Simulation summary

reaction Al(dmap)(CH3)* → Al(dmap)* + CH3* on Al-terminated Ni2Al3(10-11), dmap: 1-dimethylamino-2-propoxide by optB88-vdW//rev-vdW-DF2 (remark: this method puts whole depositions too far uphill) → ΔrE for separately adsorbed species -0.01 eV